First-principles data

- NbZr3Hf2N6 in P4mm: DFT-LDA average DOS within approximately ±0.4 eV of the Fermi level 0.345 states/eV per atom